According to r²SCAN ΔSCF on r²SCAN+rVV10 geometries, a surface Ir atom (bonded to 9 Ir, and to Ti of the adsorbate; 0.1 Å above the adsorbate-free surface's top heavy atom) beside the adsorbed product of the step TiCl4 → TiCl3* + Cl* on clean Ir(111) surface (θ = 0.98 nm⁻²) (remark: its lab check passed, but had no case like this; the product may have lower forms) has an Ir 4f7/2 BE (vs. EF, one-point calibration to experiment) of 60.56 eV, a ΔEB(Ir 4f7/2) relative to the substrate line of -0.25 eV, an initial-state contribution to the Ir 4f7/2 core-level shift relative to the substrate peak of -0.46 eV and a final-state (screening) contribution to the Ir 4f7/2 binding energy shift from the substrate line of 0.21 eV.